Calculated properties

Formula & Space group & System & Method & Remark & Result \\
\hline
4H-SiC & P63mc & Re on Si's site, 4H polytype, charge +2, spin 1/2, on the quasi-cubic site of Si, about C1 symmetry, nucleus: Si with 4 C at 1.86 to 1.92 Å, 3.15 Å from the atom with the most spin, mean of 2 alike & r2SCAN on HSE06 geometries & - & net spin on the atom (in its Voronoi cell) 0.015 electrons \\
clean GaAs(110) & - & neutral S atom on As's site, 1.35 nm² cell & rev-vdW-DF2//r2SCAN+rVV10 & r2SCAN+rVV10 missed its lab check; may include the trapping of the dopant's carrier & segregation energy from the sixth atomic layer to the top atomic layer (negative if favourable) -0.75 eV; segregation energy from the sixth atomic layer to the second atomic layer (negative if favourable) -0.39 eV; segregation energy from the sixth atomic layer to the third atomic layer (negative if favourable) -0.19 eV; segregation energy from the sixth atomic layer to the fourth atomic layer (negative if favourable) -0.20 eV \\
monoclinic HfO2 & P21/c & N on O's site next to Zr on Hf's site, charge +2, spin 1/2, on the O site with 3 Hf at a mean 2.08 Å, about C1 symmetry, nucleus: O with 1 Zr at 2.07 Å and 2 Hf at 2.08 to 2.15 Å, 2.62 Å from the atom with the most spin & hybrid DFT (HSE06) & - & principal ¹⁷O hyperfine value (smallest in size) -0.09 MHz; principal ¹⁷O hyperfine value (middle in size) 0.33 MHz; principal ¹⁷O hyperfine value (largest in size) -15.4 MHz; core-polarization part of the isotropic ¹⁷O hyperfine coupling 4.15 MHz \\
wurtzite CdS (P6₃mc) in which 1.39% of the S sites hold Cl, a dopant density of 2.8×10²⁰ cm⁻³ & - & periodic array of neutral dopants, at the undoped r2SCAN+rVV10 lattice, no spin-orbit coupling & LAK on r2SCAN geometries & not checked against measurements & dopant scattering potential for electrons (rms matrix element times cell volume, between states 0.31 Å⁻¹ apart and 0.46 eV from the band edge) 170 eV Å³ \\
GaN (space group P6_3mc) doped with 6.1×10²⁰ cm⁻³ of B replacing 1.39% of the Ga atoms & - & periodic array of neutral dopants, at the undoped r2SCAN lattice, no spin-orbit coupling & DFT (r2SCAN) & not checked against measurements & dopant scattering potential for electrons (rms matrix element times cell volume, between states 0.40 Å⁻¹ apart and 0.65 eV from the band edge) 34 eV Å³ \\
Cu substituting for Ti at the Σ5 (310)[001] symmetric tilt grain boundary in rock-salt TiN & - & substituting for Ti 2.1 Å from the boundary plane, one solute atom per 0.57 nm² & DFT (r2SCAN) & not checked against measurements & segregation energy from a substitutional site in bulk TiN (negative if bound) -0.72 eV \\
clean InP(111)A-2×2 & - & reaction CCl4(g) → CCl3* + Cl* (dissociative adsorption; CCl3 goes to the P atom and Cl to the In atom) at two bonded surface atoms (bare In and bare P), 1.80 nm² cell & HSE06-D3(BJ)//r2SCAN+rVV10 & r2SCAN+rVV10 missed its lab check on barriers & activation barrier (from the adsorbed state) 0.83 eV; transition-state energy (relative to the separated reactants) 0.26 eV; reverse barrier 1.49 eV; overall barrier (largest rise from any state to a later one) 0.83 eV \\
aqueous hydrolysis of the germanium model compound Ge(GeH$_3$)(OH)$_2$-GeH$_3$ at the Ge-Ge bond & - & no further explicit waters, etchant at 1 mol/L, an alternative to the lowest path found, direct path with no adduct & r2SCAN-D4/SMD//B3LYP-D4 & this method missed its lab check; ωB97M-V's barriers for Ge and SiGe are far above those from measured etch rates & Gibbs energy barrier at 25 °C (largest rise from the reactants or any minimum reached first) 164.4 kJ/mol \\
Sb_6 adsorbed on pristine rutile TiO$_2$(110) & - & lowest form found, unreacted with the surface & HSE06+D3(BJ)//r2SCAN+rVV10 & the same calculation in r2SCAN+rVV10 missed its lab check; depends on the slab's thickness & binding energy per atom against free atoms (positive if bound) 2.68 eV; energy to split into adsorbed clusters of 4 and 2 atoms 1.35 eV \\
monoclinic BiSbTe$_3$ & P2/m & substitutional aluminum on the antimony site (Al$_\text{Sb}$), an ordered alloy, with the pure elements as reservoirs & r2SCAN+rVV10 with HSE06 band edges & an unsure finite-size correction; not checked against measurements & formation energy with Fermi level in mid gap -0.55 eV; most stable charge with Fermi level in mid gap 0.00 e \\
AlN(10$\bar{1}$0) surface with each top-layer Al capped by one NH$_2$ and each top-layer N by one H & - & band of the rock of CH3 bonded to N (mixed with the rock of CH3 bonded to C; the higher in wavenumber of 2 such; 3 modes per cell) at the reacting site after the step N-H* + Hf(NEtMe)4 → N-Hf(NEtMe)3* + HNEtMe, 0.9 nm² cell & rev-vdW-DF2 & the product may have lower forms & harmonic wavenumber (intensity-weighted mean) 1196 cm-1 \\
the reaction Ir(EtCp)(chd)* → Ir(EtCp)* + chd* on Ir(211) & - & chd: 1,3-cyclohexadiene & RPBE//rev-vdW-DF2 & an adsorbate's ring lies on the surface, and has nearly left its metal; no saddle was found on the path & energy of the proposed path's top above the adsorbed reactant 0.61 eV \\
amorphous oxide with a metal composition of In:Ga:Zn = 3:2:1 & - & O atom (neighbours Ga at 1.82 Å (which has 4 O), Zn at 1.95 Å (4 O), Ga at 1.98 Å (5 O)), defect-free, quenched sample 6 & r2SCAN ΔSCF & not checked against measurements; a learned potential made the glass & core-level O 1s binding-energy shift (relative to its element's mean in the defect-free film) 0.18 eV \\
clean W(110) surface & - & one impact of a neutral 25 eV Kr atom, incident along the normal, on a line that passes 0.87 Å from W at the top and 0.84 Å from W 2.1 Å below the top, slab at 0 K, depths below the host's highest atom, negative above it & r2SCAN molecular dynamics & one trajectory, not a mean & kinetic energy of the projectile (at 53.3 fs) 6.29 eV; kinetic energy of the projectile (at 70.4 fs) 6.40 eV; kinetic energy of the projectile (at 101.2 fs) 8.82 eV; kinetic energy of the projectile (at 115.5 fs) 9.04 eV; kinetic energy of the projectile (at 129.7 fs) 9.12 eV; kinetic energy of the projectile (at 158.1 fs) 9.12 eV \\
amorphous gallium-zinc oxide (1:5 Ga:Zn) & - & Zn atom (bonded to 4 O; 3.94 Å from the defect) at an O vacancy holding one H (charge +1; as H on metal; the missing O was bonded to 1 Ga and 2 Zn; nearest metals Ga at 1.7 Å, Zn at 1.9 Å, Zn at 2.1 Å, Ga at 3.2 Å and Zn at 3.2 Å) & HSE06 on r2SCAN geometries & such values missed their lab check; a learned potential made the glass & quadrupole coupling C_Q of ⁶⁷Zn 27.2 MHz \\
reaction Al(CH3CH(CH2)CH3)(Cp)* → Al(Cp)* + CH3CH(CH2)CH3* on Al-terminated γ-TiAl(110) & - & - & harmonic transition-state theory on RPBE//rev-vdW-DF2 & no saddle, as the path falls straight to the products & log10 of the forward rate constant in s⁻¹ (200 °C) 11.2; log10 of the forward rate constant in s⁻¹ (300 °C) 11.4; log10 of the forward rate constant in s⁻¹ (400 °C) 11.5; log10 of the backward rate constant in s⁻¹ (300 °C, per site at unit coverages) 7.6 \\
homogeneous gas reaction in which GeCl$_3$CH$_3$ and Al(CH$_3$)$_3$ swap ligands to yield GeCl$_2$(CH$_3$)$_2$ and Al(CH$_3$)$_2$Cl & - & - & transition-state theory with Eckart tunneling on ωB97M-V//ωB97X-D3(BJ) & not checked against measurements & log10 of the rate constant in cm³ molecule⁻¹ s⁻¹ (100 °C, high-pressure limit) -23.6; log10 of the rate constant in cm³ molecule⁻¹ s⁻¹ (200 °C, high-pressure limit) -21.9; log10 of the rate constant in cm³ molecule⁻¹ s⁻¹ (300 °C, high-pressure limit) -20.7; log10 of the rate constant in cm³ molecule⁻¹ s⁻¹ (400 °C, high-pressure limit) -19.9 \\
oxidation of the Ga–P bond in the GaP cluster model Ga(OH)$_2$(H$_2$O)-PH$_2$ by Cl$_2$ in aqueous solution & - & 3 further explicit waters, etchant at 1 mol/L, multistep oxidation & r2SCAN-D4/SMD//B3LYP-D4 & this method missed its lab check; in ωB97M-V/SMD it lies below a neighboring minimum, so is no barrier from that side; includes the metal's uptake of water; the metal may hold too few waters & Gibbs energy of the second transition state relative to the separated reactants (Ga-P breaks, 25 °C) -223.2 kJ/mol \\
bare CoSi2(111), ending in a Si-Co-Si trilayer & - & O atom (bonded to C; one of 7 alike) of intact adsorbed Co2(CO)8, coverage 0.91 per nm² & r2SCAN ΔSCF on r2SCAN+rVV10 geometries & not checked against measurements; at best metastable, as a reacted form is lower & initial-state part of the O 1s shift (relative to O bonded to C in gaseous Co2(CO)8, a mean over 6 such atoms, after adding the adsorbate-free surface's work function) 0.33 eV \\
the reaction RhCl(CO)2* → RhCl(CO)* + CO* on Si-terminated MnP-type RhSi(011) (axes b < a < c) precovered with 12.6 H per nm² & - & 1.58 nm² cell & RPBE//rev-vdW-DF2 & the layer rearranges into a higher form than its reference, and a lower one may exist; it may split as it lands; the barrier may be too high, as the path starts above the reactants' lowest state; the saddle has no imaginary mode on a rigid slab & activation barrier from the adsorbed reactant 1.41 eV \\
cubic IrAl & Pm$\bar{3}$m & substitutional titanium on the aluminum site (Ti$_\text{Al}$) & DFT (r2SCAN) & - & Bader charge of Ti 1.61 e; magnetic moment of Ti 0 μB; relaxation volume 3.6 Å³; shortest Ti-Ir distance 2.61 Å; shortest Ti-Al distance 3.00 Å \\
otherwise adsorbate-free InSb(110) surface & - & reaction H2(g) + Cl* → H* + HCl(g) (exchange with a surface group; the molecule's H atom bonds to the surface group's Cl atom, and the rest of the molecule stays on the surface) at a surface In atom, a neighbouring Sb bears H, 1.80 nm² cell & transition-state theory on ωB97M-V//r2SCAN+rVV10 & not checked against measurements; the products lie above the transition state & log10 of the rate of crossing the barrier in s⁻¹ (from the gas at 1 Torr, per free site, 300 °C) -3.5; log10 of the rate of crossing the barrier in s⁻¹ (from the gas at 1 Torr, per free site, 400 °C) -2.4; log10 of the rate of crossing the barrier in s⁻¹ (from the gas at 1 Torr, per free site, 500 °C) -1.5 \\
cubic hafnium(III) nitride (HfN) & Fm$\bar{3}$m & free-standing 1.35 nm thick (100) film, 6 atomic layers, 300 K, current along [011] & RPBE on rescaled r2SCAN geometries & not checked against measurements & ballistic conductance per width 15.7 G₀/nm; ballistic conductance per cross-sectional area 0.889 ×10¹⁵ S/m²; ratio to the bulk's ballistic conductance per area 0.786; ratio to the bulk's conductivity (at the same constant relaxation time) 0.727 \\
gaseous MoCl5(OMe2) & - & name: pentachloro(dimethyl ether)molybdenum & binary-encounter-Bethe (BEB) theory on Hartree-Fock orbitals with an ωB97M-V threshold & not checked against measurements; its ionization threshold is unsure & electron-impact ionization rate coefficient (Maxwellian electrons, kT = 2 eV) 3.8e-16 m³/s; electron-impact ionization rate coefficient (Maxwellian electrons, kT = 3 eV) 3.8e-15 m³/s \\